DFT results

HSE06-D3(BJ)//r2SCAN+rVV10 gives the reaction O-SiH2(NEt2)* + OH → O-SiH(NEt2)* + H2O (hydrogen abstraction by a radical; following O-H* + SiH2(NEt2)2 → O-SiH2(NEt2)* + HNEt2; the grafted Si is bonded to one O of the surface) on α-cristobalite SiO2(101) with a single-silanol density of 4.9 nm⁻² (calculated in a cell of 1.63 square nanometers) (remark: not checked against measurements) an energy of reaction ΔEr (reactants and products both separated) of -1.23 eV, a reaction energy from isolated reactants to adsorbed products (before desorption) of -1.81 eV and a desorption energy E_des of the gaseous product of 0.58 eV.
r2SCAN+rVV10//rev-vdW-DF2 predicts that SiH2I* dissociation to SiHI* + H* at the (111) surface of copper (remark: not checked against measurements) has a ΔE of reaction with adsorbates at infinite separation of 0.16 eV.
r2SCAN+rVV10 predicts that the reaction O-H* + HfCp2Cl2 → O-Hf(C5H5)Cl2* + CpH (HfCp2Cl2 = dichlorobis(cyclopentadienyl)hafnium) at a full inhibitor layer of acetylacetone (enol) (bound by Hacac + OH* → C5H7O2* + H2O; 3.3 per nm²), less one molecule per cell, on a-HfO2 with an OH site density of 6.7 sites/nm² (cell footprint 1.19 nm²) (remark: not checked against measurements; one patch of a glass that a learned potential made) has a reaction energy with the products still adsorbed, referenced to the separated reactants of 0.70 eV and a reaction energy including product desorption, relative to the separated reactants of 0.43 eV.
rev-vdW-DF2 on r2SCAN+rVV10 geometries gives the reaction Si-CH3 + H2 → Si-H + CH4 of one molecule with one Si-CH3 bond in organosilicate glass (SiCOH) with one methyl group to each Si (modelled as Si22C22O33H66) (at one 1.85 Å bond picked for a low transition state, with the attacked Si bonded to 2 O and 2 C, and the leaving C to 3 H and 1 Si at angles of 111°, 111° and 113° to the bond) (remark: the same calculation in r2SCAN+rVV10 missed its lab check on reaction energies; the glass is a bond-switching model) an E_products − E_reactants (free molecule and empty glass as reactants, byproduct removed to the gas phase) of -0.02 eV.
RPBE//rev-vdW-DF2 predicts that the surface reaction C6H6(ads) → cyclo[CCHCHCHCHCH](ads) + H(ads) on Ru(10-15) (remark: not checked against measurements) has a ΔE of reaction with adsorbates at infinite separation of 0.03 eV.
rev-vdW-DF2 predicts that SiHN(CH3)2* dissociation to SiN(CH3)2* + H* over Si-terminated HfSi(210) (lattice constants b < c < a) (remark: not checked against measurements) has a ΔE of reaction with adsorbates at infinite separation of 0.22 eV.
rev-vdW-DF2//r2SCAN+rVV10 predicts that the etch step (*Si)2(*SiH)CH + H(g) → (*Si)2CH2 + *SiH• (H• breaking the C-Si dimer bond, from the C side; C in place of the reacting Si atom) on (2×1) Si(100) with one hydrogen atom chemisorbed on each atom of the surface dimers (computational cell spanning 1.18 nm² in the surface plane) (remark: not checked against measurements) has an energy of reaction (infinitely separated reactants to product) of -2.05 eV.
rev-vdW-DF2 predicts that CHC* dissociation to C2* + H* at the (211) surface of iridium (remark: not checked against measurements) has a ΔE of reaction with adsorbates at infinite separation of 0.20 eV.
rev-vdW-DF2 predicts that the reaction H2* + Cl* → HCl* + H* on Mo(110) (remark: not checked against measurements) has a ΔE of reaction with adsorbates at infinite separation of 1.48 eV.
optB88-vdW//r2SCAN+rVV10 predicts that the reaction O-H* + Hf(MeCp)2Me2 → O-Hf(MeCp)Me2* + MeCpH (Hf(MeCp)2Me2 = dimethylbis(methylcyclopentadienyl)hafnium) on a-Al2O3 with an OH site density of 7.2 sites/nm² (cell footprint 2.22 nm²) (remark: not checked against measurements; one patch of a glass that a learned potential made; the slab has a lower form) has a reaction energy with the products still adsorbed, referenced to the separated reactants of -1.28 eV, a reaction energy including product desorption, relative to the separated reactants of -0.52 eV and a product desorption energy of 0.77 eV.
HSE06-D3(BJ)//r2SCAN+rVV10 predicts that the reaction [C4H10O3P]* + Ru(tmm)(CO)3 → [C4H10O3P]Ru(tmm)(CO)2* + CO (Ru(tmm)(CO)3 = tricarbonyl(trimethylenemethane)ruthenium) at a full inhibitor layer of butylphosphonic acid (bound by BuPO3H2 + OH* → PC4H10O3* + H2O; 1.4 per nm²) on amorphous WO3 with 4.1 OH/nm² (model of the native oxide on W) (cell footprint 1.46 nm²) (remark: not checked against measurements; its electronic state is in doubt; may be too low, as electrons probably enter the slab's coarsely sampled conduction band; one patch of a glass that a learned potential made) has a reaction energy with the products still adsorbed, referenced to the separated reactants of 1.06 eV.
rev-vdW-DF2 predicts that the reaction CC(O)CC(CF2)O* → CCCC(CF2)O* + O* on Al-terminated θ-CuAl2(001) (remark: not checked against measurements; the surface itself rearranges) has a ΔE of reaction with adsorbates at infinite separation of -1.52 eV.
r2SCAN+rVV10 gives the reaction Si-O + H2O → Si-OH + H-O of one molecule with one Si-O bond in BPSG with an atomic ratio B:P:Si = 3:2:14 (modeled as Si28B6P4O75) (representative scissile bond of 1.62 Å, attacked Si center 4-fold coordinated by O, departing O 2-fold by Si with a bond angle of 143°) (remark: this method missed its lab check on reaction energies; the glass is a bond-switching model) a net reaction energy E_rxn (reference: molecule in vacuum and empty glass matrix, negative values favorable) of 0.20 eV.
RPBE//r2SCAN+rVV10 predicts that the reaction Si (adatom) + Al (top layer) → Si (top layer) + Al (adatom) (an adatom's exchange into the top layer) on clean (11-20) surface of AlN (cell cross-section 1.07 nm² parallel to the surface) (remark: not checked against measurements) has an energy change of the reaction of -0.36 eV.
HSE06-D3(BJ)//r2SCAN+rVV10 gives the reaction SiH3CH3(g) → SiH2CH3* + H* (dissociative adsorption; SiH2CH3 goes to the Ga atom and H to the Ge atom) at the two atoms of one dimer (bare Ge and bare Ga) on clean Ge(001)-2×1 (2.56 nm² cell) (remark: not checked against measurements; one fragment hasn't reached its own site; other bonds change too) an E_rxn (product vs. separated reactants) of -0.14 eV.
optB88-vdW//r2SCAN+rVV10 predicts that the reaction [CHO2]* + MoO2Cl2 → Cl* + [CHO2]MoO2Cl at a full inhibitor layer of HCOOH (bound by HCOOH + NH2* → CHO2* + NH3; 4.3 per nm²), less one molecule per cell, on amorphous Si3N4 film surface with NH2 and NH site densities of 4.3 and 4.3 nm⁻², respectively (cell footprint 1.16 nm²) (remark: not checked against measurements; its edge-sharing tetrahedra may be unusually reactive; one patch of a glass that a learned potential made; the separated products may be too high; the slab has a lower form) has a reaction energy including product desorption, relative to the separated reactants of 0.58 eV.
r2SCAN+rVV10//rev-vdW-DF2 gives the reaction AlH(Cp)* → AlH* + (Cp)* on Al/Ir-terminated IrAl(110) (remark: this method puts whole depositions too far uphill) a ΔE of reaction with adsorbates at infinite separation of 0.32 eV.
rev-vdW-DF2 gives CH2NH2* dissociation to CH2NH* + H* on Ni-terminated δ-Ni2Si(100) (cell axes ordered b < a < c) (remark: not checked against measurements) a ΔE of reaction with adsorbates at infinite separation of 0.15 eV.
rev-vdW-DF2 gives the reaction Ni(iPr-amd)* + H* → Ni* + HiPr-amd* on Al/Ni-terminated NiAl(110) (HiPr-amd: N,N'-diisopropylacetamidine, iPr-amd: N,N'-diisopropylacetamidinate) (remark: this method puts whole depositions too far uphill) a ΔE of reaction with adsorbates at infinite separation of 0.46 eV.
r2SCAN+rVV10//rev-vdW-DF2 predicts that the reaction Mo(CH3C(CH2)(CH3)N)((CH3)3CN)(N(CH3)2)2* → Mo((CH3)3CN)(N(CH3)2)2* + CH3C(CH2)(CH3)N* on Si-terminated hexagonal MoSi2(10-11) (remark: this method puts whole depositions too far uphill) has a ΔE of reaction with adsorbates at infinite separation of -0.70 eV.
rev-vdW-DF2 predicts that the splitting of CH2NC* into CH2* and CN* on the NiSi2(111) surface with silicon as the outermost layer (remark: not checked against measurements) has a ΔE of reaction with adsorbates at infinite separation of 0.02 eV.
r2SCAN+rVV10 gives the etch step *AlCl2 + *Cl → AlCl3(g) (the Al is an adatom, and takes Cl from the terrace) on RuAl(110) bearing 6.0 Cl per nm² on the terrace (simulation cell with a 1.00 nm² cross-section parallel to the surface) (remark: not checked against measurements; its electronic state is in doubt; r2SCAN+rVV10's magnetism here may be an artefact) an E_rxn to the isolated products of 2.46 eV, a ΔE_rxn (to adsorbed products) of 0.22 eV, a desorption energy (E_des) of the gas-phase product of 2.24 eV, a reaction energy to the most stable adsorbed product state found of 0.14 eV and a negative of the adsorption energy of the gaseous product in its most stable adsorbed form found of 2.32 eV.
r2SCAN+rVV10//rev-vdW-DF2 gives the elementary step *N(CH3)2 → *CH3NCH2 + *H on the Si/Ti-terminated (131) facet of TiSi2 (C54 structure, a < b < c) (remark: not checked against measurements) a ΔE of reaction with adsorbates at infinite separation of -0.08 eV.
r2SCAN+rVV10//rev-vdW-DF2 gives CHCHCHCHC* dissociation to CHCHCCHC* + H* at the (0001) surface of cobalt (remark: not checked against measurements; its magnetic state may differ from rev-vdW-DF2's) a ΔE of reaction with adsorbates at infinite separation of 0.12 eV.
rev-vdW-DF2 predicts that the reaction C2* → 2 C* on Mo/N-terminated β-Mo2N(001) (remark: not checked against measurements) has a ΔE of reaction with adsorbates at infinite separation of -1.55 eV.
RPBE//rev-vdW-DF2 predicts that the splitting of CCCCC* into CCC* and C2* on the NbSi2(10-12) surface with silicon as the outermost layer (remark: not checked against measurements; the surface itself rearranges) has a ΔE of reaction with adsorbates at infinite separation of -0.30 eV.
RPBE//rev-vdW-DF2 predicts that the reaction I2* → 2 I* on Si-terminated TaSi2(10-12) (remark: not checked against measurements; the surface itself rearranges) has a ΔE of reaction with adsorbates at infinite separation of -1.78 eV.
optB88-vdW//rev-vdW-DF2 gives the reaction cyclo[CH(SiI)CHCHCHCH]* → cyclo[CH(Si)CHCHCHCH]* + I* on Co/Si-terminated CoSi(100) (remark: not checked against measurements) a ΔE of reaction with adsorbates at infinite separation of 0.26 eV.
RPBE//rev-vdW-DF2 predicts that the reaction Ti(C6H6)(NH3)* → Ti(C6H6)(NH2)* + H* on N/Ti-terminated TiN(100) (remark: this method puts whole depositions too far uphill) has a ΔE of reaction with adsorbates at infinite separation of -0.58 eV.
optB88-vdW//rev-vdW-DF2 predicts that the elementary step Al(N(CH3)2)F* → N(CH3)2* + AlF* over CoAl(110) (Al/Co-terminated) (remark: this method puts whole depositions too far uphill) has a ΔE of reaction with adsorbates at infinite separation of 0.25 eV.
r2SCAN+rVV10 predicts that the reaction Hf(NMe2)4 → Hf(NMe2)3* + NMe2* (Hf(NMe2)4 = tetrakis(dimethylamido)hafnium) on bare Pt(111) surface (cell footprint 1.07 nm²) (remark: not checked against measurements; its electronic state is in doubt) has a reaction energy before product desorption, relative to the separated reactants, with the surface annealed of -3.76 eV.
r2SCAN+rVV10//rev-vdW-DF2 predicts that the reaction CH2CHCHCHO* → CH2CHCHCO* + H* on Rh(211) (remark: not checked against measurements; the slab's lower magnetic state isn't used) has a ΔE of reaction with adsorbates at infinite separation of 0.03 eV.